First-principles data

- Sc₆As₄TeS (C2/m), +2% uniaxial strain along [001]: HSEsol calculated energy band gap 0.0 eV
- TiTaFeCo (F4̄3m), -3% biaxial strain in the (001) plane, other dimensions held: LDA net magnetization 0.1 μ_B/atom
- Cu₂AlGaTe₄ (Pc): PBEsol average volume per atom 27 Å3/atom
- RhGe₂ (Fm3̄m): r²SCAN elastic stiffness constant C44 22.92 GPa, isotropic Poisson ratio (VRH) 0.433, polycrystalline longitudinal sound velocity 4.527 km/s, S-wave velocity of the polycrystalline material 1.551 km/s, Debye characteristic temperature from elastic data 204.2 K
- In₄Hf₂PbO₁₂ (P1): PET-MAD-S 1.6 (machine-learned potential) (remark: without LO-TO splitting) highest optical phonon frequency at Γ 736 1/cm
- Cs₂MoF₆ (P3̄m1): HSE12s net magnetization 0.2 μ_B/atom
- HfZrOsCo (F4̄3m): WC calculated energy band gap 0.0 eV
- Fe₇Al (Fm3̄m): v2-sregTM calculated energy band gap 0.0 eV
- Pt₅Ni₄Cu (P4/mmm): PET-OMat-S (machine-learned potential) Voigt–Reuss–Hill shear modulus 79.10 GPa, modulus of elasticity (Hill average) 210.4 GPa, elastic stiffness constant C11 337.0 GPa, elastic stiffness constant C12 136.3 GPa, elastic stiffness constant C13 167.7 GPa, elastic stiffness constant C33 248.5 GPa
- Hf₂ZnAl (Pmmm): PBEsol formation energy -0.3 eV/atom
- C40 MoSi₂: HSE06 calculated energy band gap 0.5 eV
- Fe2Co2Al3Si (P4/mmm), P4/mmm order with 17% unlike pairs: PBEsol+DMFT maximum PM-phase persistent d-shell moment 0.415 μB, largest instantaneous d-shell magnetic moment 1.658 μB, quasiparticle mass enhancement 1/Z 1.534
- CaCuP (Amm2): HSE06 electronic DOS in a window of about ±0.4 eV centered on the Fermi energy 0.137 states/eV per atom
- Pd₄FeNi₄ (I4/mmm): SevenNet-0 (machine-learned potential) elastic stiffness constant C44 84.73 GPa, isotropic Poisson ratio (VRH) 0.380, polycrystalline longitudinal sound velocity 4.697 km/s, S-wave velocity of the polycrystalline material 2.069 km/s, Debye characteristic temperature from elastic data 295.4 K
- HgIn₄Sb₄Se (R3m), +1.6% uniaxial strain along [11-20]: PET-OMat-S (machine-learned potential) average volume per atom 36 Å3/atom
- Na3AuS2 (R32), on the lattice of Ag3AuS2: HSE12s calculated minimum direct energy gap 4.096 eV, hole eff. mass (directional harmonic avg.) 1.257 m₀
- PdZn4 (Immm): BEEF-vdW formation energy -0.2 eV/atom
- WCu (Pmma): vdW-DF3-opt1 electronic DOS in a window of about ±0.2 eV centered on the Fermi energy 0.601 states/eV per atom, average Fermi velocity 4.674 10⁵ m/s
- Sr₂PtCu (P6₃/mmc), +1.5% biaxial strain in the (0001) plane: r2SCAN+SOC average volume per atom 33 Å3/atom
- WCrSi₄C₆ (P3m1), +2.4% biaxial strain in the (0001) plane: AM05 electronic DOS in a window of about ±0.4 eV centered on the Fermi energy 0.260 states/eV per atom, spin polarization P close to the Fermi level 15.58 %, highest spin moment of any atom 1.632 μB
- CuMoF6 (R-3): PET-OMat-S (machine-learned potential) average volume per atom 14 Å3/atom
- Ti₃CoPt₂Si₃ (P3m1), +2% biaxial strain in the (0001) plane, other dimensions held: PBEsol electronic DOS in a window of about ±0.2 eV centered on the Fermi energy 0.597 states/eV per atom, E(ε) − E(0) 12.36 meV per atom, average in-plane stress (tensile positive) 6.157 GPa
- UAsSe (P4/nmm): rVV10 formation energy -1.0 eV/atom
- ScCu₂Zn (P4/mmm): r²SCAN formation energy -0.2 eV/atom